First-principles data

## α-cristobalite SiO2(101) with 4.9 single silanols per nm², reaction O-Zr(NMe2)3* + H2O → O-Zr(NMe2)2(OH)* + HNMe2 (co-reactant's ligand exchange; following O-H* + Zr(NMe2)4 → O-Zr(NMe2)3* + HNMe2; the grafted Zr is bonded to one O and one OH of the surface), 1.63 nm² cell
ωB97M-V//r²SCAN+rVV10 results
remark: r2SCAN+rVV10 missed its lab check on barriers; a barrierless path may exist; a lower path may exist; other bonds change too; the starting surface has a lower form
activation barrier (from the start of the path): 0.20 eV
transition-state energy (relative to the separated reactants): -0.77 eV
reverse barrier (from the adsorbed products): 0.65 eV

## (La, Ce)-codoped ZrO2 in the antipolar Pbca structure (6.25% and 3.12% cation substitution, respectively, with compensating vacancies at 1.56% of O sites), stress-free, Zr29La2CeO63 SQS supercell, one configuration
r²SCAN+rVV10 results
effective coordination number of O: 3.3
mean bond length of O: 2.156 Å

## free-standing (111) slab of polar orthorhombic (Pca21) HfO2 with 3 cation layers, polar c axis, F⁻ adsorption on the positive face and F-for-O substitution on the negative face, 1 of each per 45 Å² surface cell
r²SCAN+rVV10 results
remark: not checked against measurements
mean bond length of O bound to 4 cations (at the polarization's negative face): 2.17 Å
mean Bader charge of O bound to 4 cations (at the polarization's negative face): -1.33 e

## surface reaction CH3OH_ads → CH3O_ads + H_ads on single-crystal Ru(10-15)
rev-vdW-DF2 results
remark: not checked against measurements
reaction energy (each species adsorbed separately): -0.82 eV

## aluminum (Al) (No. 225), Al-site P impurity at the edge dislocation (b = 1/2⟨110⟩), b = 1/2⟨110⟩, ξ ∥ ⟨112⟩, (111) glide plane, defect repeated periodically every 9.8 Å along the line
DFT-PBEsol results
distance from P to its nearest atom (at the core): 2.42 Å
Löwdin charge of P (at the core): -0.12 e
distance of its best site from the core's centre: 1.9 Å
excess Voronoi volume of its best site in the clean core: 7.5 %

## amorphous In-Ga mixed oxide with a molar In-to-Ga ratio of 3:1, O atom (bonded to 4 In; 3.64 Å from the defect) at an O vacancy holding one H (charge -1; as H on metal; the missing O was bonded to 4 In; nearest metals Ga at 1.6 Å, In at 2.2 Å, In at 2.3 Å, In at 2.6 Å and In at 3.7 Å)
DFT-r2SCAN results
remark: not checked against measurements; a learned potential made the glass; it may ionize in a larger cell; metals trap two of the electrons, and in HSE06 such forms are almost never as stable as charge +1; without the cell's charged background, about 0.2 eV higher per unit of positive charge; with the core hole its sign may differ
initial-state O 1s binding-energy shift (relative to its element's mean in the defect-free film): 0.21 eV
initial-state O 1s binding-energy shift (relative to the same atom without the defect): -0.20 eV

## gas-phase dissociative ionization e⁻ + CH3CHFCH3 → iPr⁺ + F + 2 e⁻, parent molecule: 2-fluoropropane
CCSD(T)//ωB97X-D3(BJ) results
thermochemical threshold energy at 0 K: 12.30 eV

## clean (110) surface of molybdenum in comparison with amorphous SiO2 bearing 4.1 OH per square nanometer, initial uptake of Mo(CO)6 after the inhibitor butanoic acid (100 Pa; a full layer wherever it stays), p_precursor = 10 Pa
transition-state theory on rev-vdW-DF2//r²SCAN+rVV10 (no better than guessing on published processes) results
remark: this method missed its lab check on sticking probabilities; first steps on ideal surfaces, not a film's selectivity; one patch of a glass that a learned potential made; the slab has a lower form; this approach missed its lab check on selectivity; uptake on Mo(110) is rough; uptake on SiO2 is rough
log10 of the uptake rate on Mo(110) over that on SiO2 (150 °C): -14.4
log10 of the uptake rate on Mo(110) over that on SiO2 (250 °C): -12.4

## sphalerite zinc telluride, Zn-site Na, using elemental reference phases for the atomic chemical potentials
DFT-HSE06 results
remark: not checked against measurements
formation energy with Fermi level in mid gap: 0.19 eV
most stable charge with Fermi level in mid gap: -1 e
formation energy with Fermi level at valence band top (charge 0): 1.11 eV
formation energy with Fermi level at valence band top (charge -1): 1.35 eV

## AlCu (No. 12), Cu interstitial, beta = 125°
RPBE + defect scattering theory results
remark: not checked against measurements
residual resistivity in the dilute limit (averaged over directions): 2.53 μΩ cm per at.%

## low-density amorphous structure of InGaZnO4 at 5.24 grams per cubic centimetre, Ga atom (bonded to 4 O; 3.37 Å from the defect) at interstitial H (charge -1; as H on metal; nearest metals Ga at 1.6 Å, Zn at 1.7 Å, In at 3.3 Å, Ga at 3.4 Å and In at 3.4 Å)
HSE06 on r²SCAN geometries results
remark: such values missed their lab check; a learned potential made the glass; usually not the lowest form at this charge
quadrupole coupling C_Q of ⁷¹Ga: -13.7 MHz

## pristine α-Al2O3(0001), O atom (bonded to 2 H, and to Al of the surface) of intact adsorbed H2O, coverage = 0.73/nm2
PBEsol ΔSCF on r²SCAN+rVV10 geometries results
core-level O 1s binding energy (from the vacuum level of the adsorbate-free surface, calibrated to one measured line): 540.90 eV
core-level O 1s binding-energy shift (relative to the substrate's own line): 5.44 eV

## gas-phase EI fragmentation pathway TeO2F + e⁻ → TeO2 + F⁺ + 2e⁻
B2GP-PLYP-D3(BJ)//ωB97X-D3(BJ) results
remark: not checked against measurements
thermochemical threshold energy at 0 K: 19.55 eV

## β-silicon nitride, Si-site Hf, charge -1, spin 1/2, about Cs symmetry, nucleus: Si with 4 N at 1.72 to 1.74 Å, 4.6 Å from the atom with the most spin
r²SCAN on HSE06 geometries results
remark: the isotropic part lacks core polarization
isotropic ²⁹Si hyperfine coupling a: -72.9 MHz
axial ²⁹Si hyperfine coupling b (A∥ = a + 2b): -4.00 MHz

## surface reaction BHF2_ads → BF2_ads + H_ads on single-crystal Ir(111)
RPBE//rev-vdW-DF2 results
remark: no saddle was found on the path; a reactant or product has no intact minimum
energy of the proposed path's top relative to the gas-phase reactant: 0.15 eV

## isolated Cu adatom at an Mn-alloyed B-type step edge on Cu(111) (Mn in alternate edge sites)
DFT-PBEsol results
remark: the added element's arrangement is assumed
energy at the step's foot relative to the terrace: -0.654 eV